Task: estimate the DD-PBE0 on HSE06 geometries result for the P–Y complex (P_Ge–Y_Ge) in alpha-quartz GeO2 (charge +1, spin 1/2, about C1 symmetry, nucleus: Ge with 4 O at 1.73 to 1.81 Å, 1.81 Å from the atom with the most spin) (remark: a lower, rearranged state exists; the isotropic part lacks core polarization).
Answer: isotropic hyperfine coupling A_iso of the ⁷³Ge nucleus 20.4 MHz and anisotropic ⁷³Ge hyperfine coupling constant b (A∥ = a + 2b) 0.52 MHz

Q: What does r²SCAN on HSE06 geometries give for the S–Si complex (S_Ge–Si_Ge) in diamond-cubic Ge in No. 227 (at the measured lattice, charge +1, spin 1/2, about Cs symmetry, nucleus: Ge with 4 Ge at 2.44 to 2.45 Å, 3.92 Å from the atom with the most spin) (remark: the isotropic part lacks core polarization)?
A: The isotropic hyperfine coupling A_iso of the ⁷³Ge nucleus is -19.1 MHz and the anisotropic ⁷³Ge hyperfine coupling constant b (A∥ = a + 2b) is -1.65 MHz.